{"formula": "alpha-tantalum hemicarbide", "xc": "DFT (r2SCAN)", "ρ(300 K) [micro-ohm cm]": 14.0, "expt.": "resistivity = 49 μΩ cm (293 K)"}
{"formula": "LiMgBe3Al", "sg": "R3m", "xc": "DFT (r2SCAN)", "ρ(300 K) [micro-ohm cm]": 7.5}
{"formula": "BaTlSn", "sg": "P3m1", "xc": "DFT (r2SCAN)", "ρ(300 K) [micro-ohm cm]": 87.5}
{"formula": "LaIr2Si2N", "sg": "I4/mmm, #139", "xc": "DFT (PBEsol)", "ρ(300 K) [micro-ohm cm]": 32.4}
{"formula": "B2 CaCd", "sg": "Pm-3m, #221", "xc": "DFT (PBEsol)", "ρ(300 K) [micro-ohm cm]": 11.1}
{"formula": "TaSiTe", "sg": "P4/nmm, #129", "xc": "DFT (r2SCAN)", "ρ(300 K) [micro-ohm cm]": 31.1}
{"formula": "CsCl-type LuHg", "xc": "DFT (r2SCAN)", "ρ(300 K) [micro-ohm cm]": 20.2}
{"formula": "lithium copper phosphide Li2CuP2", "sg": "I-4m2, #119", "xc": "DFT (r2SCAN)", "ρ(300 K) [micro-ohm cm]": 12.4}